DFT results

GGA-PBEsol run on Zn₃Mn₂Hf [P4/mmm] (remark: not the ground state) finished: volume = 14.3 Å³ per atom
GGA-PBEsol run on MgPbSnS3 [P3m1] finished: bulk modulus = 65 GPa
r²SCAN run on Bi₃Ag₄Cd₄Sb [I4mm], constrained to the Mg₄Ag₄Bi₃Sb lattice finished: bulk modulus = 72 GPa
r²SCAN run on Co₄V₃HfSi₄ [Pm] finished: volume = 12.4 Å³ per atom
GGA-PBEsol run on Fe₂TeS₆ [P4₂/mnm] finished: density of states within about 0.4 eV of the Fermi level = 0.669 states/eV per atom, spin polarisation near the Fermi level = -15.01 %, largest spin moment on one atom = 1.279 μB
SevenNet-l3i5+D3(BJ) (machine-learned potential) run on Na₃SbTe₄ [I4̄3m] finished: bulk modulus = 14 GPa
LAK run on Pb3ZrNb2O9 [Cm] (remark: doubtful: it includes the strain energy of another functional's geometry) finished: energy of formation = -2.40 eV per atom
r²SCAN run on Sr₆SiGeO₂ [P4/mmm] finished: volume = 25.7 Å³ per atom
GGA-PBEsol run on Co4PdNi [Cm] finished: density of states within about 0.2 eV of the Fermi level = 1.051 states/eV per atom, spin polarisation near the Fermi level = -71.79 %, largest spin moment on one atom = 1.777 μB
TASK run on ordered Sn₀.₅₆₂₅Si₀.₄₃₇₅ [P3m1], (0001) in-plane biaxial strain of +1.5%, no out-of-plane cell relaxation finished: density of states within about 0.4 eV of the Fermi level = 0.092 states/eV per atom
HSE run on Pb₃Sn₃C₄Ge₂ [Pmm2], uniaxial strain ε = -3% along [100] finished: calculated band gap = 0.00 eV
r²SCAN run on silver hydrogen difluoride [P6₃/mmc] finished: elastic constant C33 = 70.55 GPa, elastic constant C44 = 2.25 GPa, Poisson's ratio (Hill average) = 0.479, longitudinal speed of sound in a polycrystal = 3.319 km/s
PET-OMAD-S (machine-learned potential) run on Ga₃In₂As₄Sb [I4̄m2] finished: energy of formation = -0.20 eV per atom
LDA (VWN) run on HgCrO₂ [R3̄m], ↑↓↑↓ spin order finished: density of states within about 0.4 eV of the Fermi level = 0.692 states/eV per atom, largest spin moment on one atom = 1.968 μB, energy relative to the parallel start = 78.13 meV per Cr atom
r²SCAN run on Y2Hf2Ni3 [R-3m], on the lattice of Y2Hf2Ir3 finished: density of states within about 0.2 eV of the Fermi level = 0.621 states/eV per atom
HLE17 run on CoFe₂LaC [P4/mmm] finished: density of states within about 0.2 eV of the Fermi level = 0.827 states/eV per atom, spin polarisation near the Fermi level = -88.21 %, largest spin moment on one atom = 2.627 μB